{"formula": "InGaZnO4 in the amorphous state", "case": "O atom (neighbours Zn at 1.86 Å (which has 3 O), In at 2.04 Å (5 O), In at 2.10 Å (5 O); 3.3 Å from the defect) at an O vacancy (charge +2; the missing O was bonded to 2 In and 1 Ga; nearest metals In at 2.3 Å, Ga at 2.9 Å, In at 3.0 Å, Ga at 3.7 Å and Ga at 3.8 Å), 1 eV broadening, energies calibrated against the measured ZnO peak", "xc": "r2SCAN with a full core hole", "remark": "not checked against measurements; a learned potential made the glass", "O K-edge absorption intensity at the top of peak 1 of 4 (as a cross section) [Mb]": 0.91, "σ_peak (O K-edge, 2nd of 4 peaks) [Mb]": 0.74, "O K-edge XAS peak height (absolute cross section, 3rd of 4 peaks) [Mb]": 0.80, "O K-edge absorption cross section at the 4th of 4 peaks [Mb]": 0.38}